{"compound": "reactant complex of the gas-phase oxidative addition Ir(EtCp)(CO) + HCl → IrH(EtCp)Cl(CO)", "system": "multiplicity = 3", "method": "ωB97X-D3(BJ)", "entropy at 298 K and 1 bar relative to the separated reactants [J/(mol K)]": -124.1, "total Hirshfeld charge on the first reactant's atoms [e]": 0.10, "net spin population on the first reactant's atoms": 1.82}
{"compound": "zinc-blende GaAs", "system": "S-H pair (S_As–H_i), μ_tot(q = +2) = 0 μB, μ_tot(q = +1) = 1 μB, q = +1 in a metastable atomic configuration", "method": "HISS", "remark": "one charge is never the lowest (negative U); the pair isn't bound at some charges; this method missed its lab check", "transition level above valence band (+2/+1) [eV]": 1.11, "transition level below conduction band (+2/+1) [eV]": 0.61}